DFT results

When LiF [Fm-3m] (in shear on (110) along [1-10], other stresses relaxed) is calculated with RPBE (remark: not checked against measurements; in r2SCAN an instability sets in before the peak), the shear strain (engineering) at peak stress is 21 %.
We ran RPBE on hexagonal IrAl$_{3}$ [P6$_{3}$/mmc] (Na$_{3}$As-type phase, under pure shear stress on (0001) along [$\bar{1}$2$\bar{1}$0]) (remark: not checked against measurements; in r2SCAN an instability sets in before the peak) and found that its shear strain (engineering) at peak stress is 28 %.
We ran DFT-PBEsol on RuSi [Pm-3m] (in shear on (123) along [-1-11], other stresses relaxed) (remark: not checked against measurements; in r2SCAN an instability sets in before the peak) and found that its shear strain (engineering) at peak stress is 19.2 %.
When rhombohedral Sb$_{2}$Te$_{3}$ [R$\bar{3}$m] (tetradymite structure, sheared along [2$\bar{1}$$\bar{1}$0] on (0001), remaining stresses zero) is calculated with rev-vdW-DF2 (remark: not checked against measurements), the shear strain (engineering) at peak stress is 5.2 %.
When Si2N2O [Cmc21] (sinoite structure, axes c < b < a, in shear on (001) along [010], other stresses relaxed) is calculated with DFT-r2SCAN (remark: not checked against measurements), the shear strain (engineering) at peak stress is 22.8 %.
We ran DFT-r2SCAN on cubic NbN [Fm$\bar{3}$m] (fully relaxed (001)[100] shear deformation) (remark: not checked against measurements; in r2SCAN the structure is unstable, or nearly so, even before it's strained; earlier instabilities weren't tested) and found that its shear strain (engineering) at peak stress is 11 %.
We ran DFT-r2SCAN on hexagonal SiC [P6$_{3}$mc] (wurtzite-type, sheared along [2$\bar{1}$$\bar{1}$0] on (0001) with the remaining stresses relaxed to zero) (remark: not checked against measurements) and found that its shear strain (engineering) at peak stress is 31.5 %.
When cubic GaN [F$\bar{4}$3m] (fully relaxed (111)[1$\bar{1}$0] shear deformation) is calculated with DFT-r2SCAN (remark: not checked against measurements), the shear strain (engineering) at peak stress is 36.5 %.